Calculated properties

Crystal  Space group  System  Functional  Remark  Result
tetragonal Ca4AsS2Cl  No. 139  -  TPSSh  -  calculated energy gap 2.08 eV
trigonal IrCa6O  No. 162  -  DFT-PBEsol  without LO-TO splitting  maximum zone-center phonon frequency (no LO-TO splitting) 253 1/cm
orthorhombic Ru5Ir  No. 65  -  DFT (r2SCAN)  -  electronic DOS in a window of about ±0.2 eV centered on the Fermi energy 0.968 states/eV per atom
Bi2Si3O9  P63/m  -  evGW0@PBEsol  -  calculated minimum direct band gap 5.657 eV
HfGeO4  Cmmm  -  DFT (r2SCAN)  -  average electron effective mass 0.37 mₑ
monoclinic Bi2Sb4SeTe8  No. 8  +3.6% biaxial strain parallel to (001)  GW (G0W0@r²SCAN)  -  calculated minimum direct band gap 0.334 eV
orthorhombic RuCrV6  No. 65  -  DFT (LDA)  -  electronic DOS in a window of about ±0.2 eV centered on the Fermi energy 1.092 states/eV per atom
Zr4Pt4SnGeSi2  Pm  -1.2% uniaxial strain along [001]  PBE0-1/3  -  calculated minimum direct band gap 2.518 eV
tetragonal AlHfMg2  No. 123  -  HSEsol  -  calculated energy gap 0.00 eV
cubic IrZrLiSi  No. 216  -  WC  -  elastic stiffness c44 98.99 GPa; Poisson's ratio (Hill) 0.303; longitudinal sound velocity vl (polycrystalline) 5.469 km s⁻¹; vt (polycrystal) 2.909 km s⁻¹; elastic Debye temperature θD 395.7 K
Ruddlesden–Popper Nb2SrLi2O7  No. 139  +0.5% biaxial strain parallel to (001)  hybrid DFT (HSE06)  -  calculated energy gap 3.00 eV
Ba2Mg4GaSn3  P-4m2  +1.5% uniaxial strain along [001]  v2-sregTM  -  electronic DOS in a window of about ±0.2 eV centered on the Fermi energy 0.367 states/eV per atom
tetragonal VCa2O4  No. 139  -  r²SCAN+rVV10  -  net magnetization 0.14 μ_B/atom
Al7As4Sb3  R3  -  DFT-PBEsol  -  average electron effective mass 0.32 mₑ
cubic TiHfPb2O6  No. 225  -  hybrid DFT (HSE06)  -  average electron effective mass 0.28 mₑ
tetragonal Ga2HgMnSr  No. 123  -  SevenNet-0 (machine-learned potential)  -  average volume per atom 23.0 Å³/atom